Calculated properties

TaNiPtZn in F-43m
functional: r²SCAN
volume: 14.4 Å³ per atom

Ba2Sn in Fm-3m
functional: r²SCAN
volume: 49.8 Å³ per atom